Calculated properties

When RbHf$_{5}$N$_{6}$ in P$\bar{3}$m1, trigonal (face: (0 1 4)) is calculated with r2SCAN meta-GGA, the relative area of the most exposed facet family in the Wulff construction is 66 %, the elongation of the equilibrium crystal habit is 1, the equilibrium morphology sphericity is 0.61, the 5 nm particle formation energy is -1.603 eV/atom and the proportion of the equilibrium crystal habit covered by {014} faces is 34 %. We ran r2SCAN meta-GGA on a neutral N vacancy in HfMoN in P4/nmm (N-rich) and found that its formation enthalpy is 3.6 eV. We ran r²SCAN+rVV10 on the (001) face of Ba$_{2}$SrTi$_{2}$O$_{7}$ in I4/mmm, tetragonal and found that its ionisation energy is 3.4 eV. We ran r²SCAN+rVV10 on the (001) face of Cs$_{3}$Li$_{2}$CuTe$_{3}$ in Cmme, orthorhombic (remark: the crystal distorts in a learned potential) and found that its semilocal electron affinity χ = E$_{vac}$ − E$_{C}$ is 0.30 eV and its semilocal ionisation potential IP = E$_{vac}$ − E$_{V}$ is 2.45 eV. We ran r2SCAN meta-GGA on TbNi4In in F-43m (remark: 4f moments left out) and found that its net magnetic moment μ is 0.0 μB per atom. We ran HSE06 hybrid DFT on KNaB$_{2}$Te$_{2}$O$_{10}$ in Pna2$_{1}$, orthorhombic and found that its calculated band-gap energy is 4.3 eV. When the (101) face of Mg$_{6}$Cd$_{6}$Sn$_{12}$BiP$_{23}$ in P1, triclinic is calculated with r2SCAN meta-GGA (remark: may be polar), the surface energy is 0.8 J/m². When the (01-12) surface of Ta2N in P-3m1 is calculated with r2SCAN meta-GGA, the WF is 4.1 eV. When MgAs$_{2}$O$_{6}$ in P$\bar{3}$1m, trigonal is calculated with r²SCAN+rVV10, the D$_{calc}$ is 5.06 g/cm³, the signed distance to the hull of all other phases (positive above) is -70 meV/atom and the cohesive energy E$_{c}$ is 4.62 eV/atom. When Ga$_{2}$MoO$_{6}$ in P4$_{2}$/mnm, tetragonal is calculated with r²SCAN+U, the bulk modulus is 221 GPa. When Cu$_{2}$Ga$_{2}$W$_{3}$MoO$_{16}$ in P1, triclinic is calculated with derived from a search for surface states (r²SCAN) (remark: the crystal distorts in a learned potential), the surface-to-bulk band gap ratio (semilocal DFT) is 34 %. We ran the study of adsorption in HSE06+D4 (starting from r²SCAN's structures) on the (0001) face of ilmenite-type NiMnO$_{3}$ in R$\bar{3}$, rhombohedral (slab: large) and found that its adsorption energy E$_{ads}$ of OH calculated using HSE06 with the D4 dispersion correction is 1.26 eV. We ran HSE06 hybrid DFT on KBa$_{3}$SiS$_{3}$ in Pban, orthorhombic and found that its calculated minimum vertical gap between the valence and conduction bands is 1.67 eV. We ran r²SCAN+rVV10 on Th$_{2}$CF in R$\bar{3}$m, rhombohedral and found that its net magnetic moment μ is 0.0 μB per atom. We ran r2SCAN meta-GGA on MnFeCo2 in P4/mmm and found that its average formation energy E$_{f}$ for a vacancy set is 2.30 eV. When CsCuAu$_{4}$ in Cmmm, orthorhombic is calculated with r2SCAN meta-GGA, the formation energy from the elements is -0.1 eV/atom.